DFT results

As substituting for P (6-fold site) in LaCo5P3 (Cmcm) (1 in 12) was studied in PBEsol, where its DOS within ~0.4 eV of E_F equals 0.738 states/eV per atom. Within r2SCAN, a neutral B interstitial in AgAuCuMg3Y3 (#143) (27 atoms per supercell) is found to have a DOS within ~0.4 eV of E_F of 0.694 states/eV per atom. Within LDA, Si substituting for Ge (site 3 of 4) in Zr2CuGe4 (Cmcm) (6.25% Si) is found to have a DOS within ~0.4 eV of E_F of 0.324 states/eV per atom. Substitutional La on the Ba site in barium cerium iodide BaCeI4 (#15) (1 in every 4 substituted) was studied in LDA, where its DOS within ~0.4 eV of E_F equals 1.999 states/eV per atom, its spin polarization near E_F equals 64.95 %, its total spin magnetic moment of the cell equals 5.675 μB and its maximum atom-resolved spin moment equals 1.203 μB. Nb2AuC (R-3m) was studied in WC, where its DOS within ~0.4 eV of E_F equals 0.513 states/eV per atom. Within HSE06, Ga substituting for Si (6-fold site) in Ti2MoC2Si (P3m1) (1 in 8) is found to have a DOS within ~0.4 eV of E_F of 0.291 states/eV per atom. Substitutional Ca on the La site (next to 4 Fe and 10 Sn) in intermetallic La3Fe2Sn7 (#10) (1 in every 6 substituted) was studied in WC, where its DOS within ~0.4 eV of E_F equals 0.716 states/eV per atom, its spin polarization near E_F equals -23.92 %, its total spin magnetic moment of the cell equals 5.487 μB and its maximum atom-resolved spin moment equals 1.526 μB. Mg substituting for Ca in CaZn (P63/mmc) (25% Mg) was studied in HSE06, where its DOS within ~0.4 eV of E_F equals 0.523 states/eV per atom. Within r2SCAN, intermetallic ScTiNi4Al2 (#123) is found to have a DOS within ~0.4 eV of E_F of 0.643 states/eV per atom. Neutral antisite Pt on the Te sublattice (site 1 of 2) in Pt4SSe5Te2 (#1) (24 atoms per supercell) was studied in HSE06, where its DOS within ~0.4 eV of E_F equals 0.142 states/eV per atom. intermetallic Rh6PtGa (#12) was studied in vdW-DF3-opt2, where its DOS within ~0.4 eV of E_F equals 1.237 states/eV per atom. Within vdW-DF2, a neutral Ta monovacancy (next to 7 Al, 5 Ni and 2 Ta) in intermetallic Ta2NbNi3Al6 (#8) (36 atoms per supercell) is found to have a DOS within ~0.4 eV of E_F of 0.645 states/eV per atom. the gold tin telluride AuSn3Te4 (#160) was studied in r²SCAN+SOC, where its DOS within ~0.4 eV of E_F equals 0.350 states/eV per atom. Within HSE03, Sr2CaPt4Ga3 (C222) is found to have a DOS within ~0.4 eV of E_F of 0.407 states/eV per atom. Substitutional Pb on the In site (12-fold site) in intermetallic CaZnIn5 (#123) (1 in every 20 substituted) was studied in HSEsol, where its DOS within ~0.4 eV of E_F equals 0.339 states/eV per atom. Within LDA, intermetallic IrRh6Zn (#123) is found to have a DOS within ~0.4 eV of E_F of 1.086 states/eV per atom.